First-principles data

formula  symmetry  system  method  result  expt.
Al4GeO8  C2/m  +2% [100] uniaxial strain  r²SCAN  lattice constant a 11.96 Å; unit cell dimension b 2.897 Å; unit-cell edge length c 9.157 Å; density 3.948 g cm⁻³; average distance from each atom to its closest neighbor 1.795 Å; minimum first-shell coordination distance d_min of Al 1.747 Å  unstrained Al4GeO8 (phase not stated): density = 3.63 g/cm³
Zr4GeSi  I422  -3% biaxial strain in the (100) plane  r2SCAN+rVV10  DOS near EF (about ±0.2 eV) 0.418 states/eV per atom; elastic strain energy 32.46 meV atom⁻¹; mean in-plane stress σ∥ (positive = tensile) -9.227 GPa  -